Computed values

1. monoclinic CoMg5O6 (C2/m): PBE0 Eg (PBE0) 5.30 eV
2. MnSi(BO3)2 (R-3): PBE0 Eg (PBE0) 7.08 eV
3. Cs2NaLaAs2 (Ibam): PBE0 Eg (PBE0) 2.36 eV
4. tetragonal BeF4Mn (I41/amd): PBE0 Eg (PBE0) 7.52 eV
5. hexagonal AcCl2H (P63/mmc): PBE0 Eg (PBE0) 6.57 eV
6. MnB2O4 (Ama2): PBE0 Eg (PBE0) 6.86 eV
7. tetragonal CrF6Li3 (P-4n2): PBE0 Eg (PBE0) 6.77 eV
8. Al2MnO4 spinel: PBE0 Eg (PBE0) 5.33 eV